DFT results

1. gaseous PO2Cl, name: chlorodioxophosphorus: ωB97X-D3(BJ) harmonic frequency 1 of 6 (lowest to highest) 309 cm^-1, harmonic frequency 2 of 6 (lowest to highest) 405 cm^-1, harmonic frequency 3 of 6 (lowest to highest) 407 cm^-1, harmonic frequency 4 of 6 (lowest to highest) 610 cm^-1, harmonic frequency 5 of 6 (lowest to highest) 1198 cm^-1, harmonic frequency 6 of 6 (lowest to highest) 1505 cm^-1
2. hydroxylated α-Al2O3(0001), with 15.3 bridging OH per nm², band of the C-H stretch of CH3 bonded to O (one mode per cell) at the reacting site after the step O-H* + Hf(MeCp)2Me(OMe) → O-Hf(MeCp)2(OMe)* + CH4, 1.4 nm² cell: GGA-PBEsol (remark: such values missed their lab check in r2SCAN+rVV10; the product may have lower forms) band position (harmonic approximation) 2934 cm^-1
3. Si(001)-(2×1):H surface, band of the bend of SiH bonded to three Si (the higher in wavenumber of 2 such; one mode per cell) at the reacting site after the step BH3(g) + H* → BH2* + H2(g) (at a surface Ge atom next to Si), supercell cross-section 2.4 nm²: GGA-PBEsol (remark: the product may have lower forms) band position (harmonic approximation) 656 cm^-1
4. monoclinic hafnia, vacancy-H pair (V_{Hf}–H_{i}), charge -1, at a 3-fold site of O, C1 symmetry, local vibrational mode: the 3rd highest of 3, shared by the defect's O and H: PBEsol at r2SCAN's lattice (remark: its lab check passed, but had no case like this; the structure may be metastable in r2SCAN; the structure changed as it relaxed) harmonic wavenumber ν̃ 850 cm^-1
5. wurtzite GaN in P63mc, P on Ga's site, charge +2, C3v symmetry, local vibrational mode: the 3rd highest of 5, mainly a stretch of N-P: HSE06 at r2SCAN's lattice (remark: may lie within the host's longitudinal optical band) harmonic wavenumber ν̃ 798 cm^-1
6. a-SiO2 (4.1 OH/nm²), band of the symmetric C-H stretch of CH3 bonded to N (2 modes per cell) at the reacting site after the step O-H* + SiMe2(NMe2)2 → O-SiMe(NMe2)2* + CH4, supercell cross-section 1.5 nm²: rev-vdW-DF2 (remark: such values missed their lab check in r2SCAN+rVV10; one small patch, and a learned potential made the glass; the product may have lower forms) harmonic freq. (intensity-weighted avg.) 2898 cm^-1
7. ordered Hf0.5Zr0.5O2 in Pc, monoclinic, Ga-H pair (Ga_{Hf}–H_{i}), polar orthorhombic phase, Hf and Zr in alternate (001) planes, charge -2, C1 symmetry, local vibrational mode: the 2nd highest of 3: RPBE at r2SCAN's lattice (remark: the structure may be metastable in r2SCAN) harmonic wavenumber ν̃ 1345 cm^-1
8. c-indium(III) oxide, C-Ge pair (C_{O}–Ge_{In}), charge +3, C1 symmetry, local vibrational mode: the 2nd highest of 4, mainly a stretch of O-C: RPBE at r2SCAN's lattice (remark: its lab check passed, but had no case like this) harmonic wavenumber ν̃ 1289 cm^-1